Computed values

monoclinic HfO2(-111) hydroxylated to 2.3 bridged and 2.3 terminal OH groups/nm², surface Hf atom (bonded to 6 O, and to N of the adsorbate; 1.7 Å below the adsorbate-free surface's top heavy atom; one of 2 alike) beside the adsorbed product of the step O-Hf(NMe2)3* → O-Hf(NMe2)(NMeCH2)* + HNMe2 (earlier: Hf(NMe2)4 binds at O-H and loses NMe2 as HNMe2), coverage 0.76 per nm² by r2SCAN ΔSCF on r2SCAN+rVV10 geometries (remark: its lab check passed, but had no case like this; the product may have lower forms; less sure for a transition metal in a compound) => binding energy offset of the hafnium 4f7/2 photoemission peak from the substrate's own peak -0.14 eV, Hf 4f7/2 XPS shift due to initial-state effects, measured from the substrate's own peak -0.06 eV, Hf 4f7/2 final-state shift vs. the substrate line -0.08 eV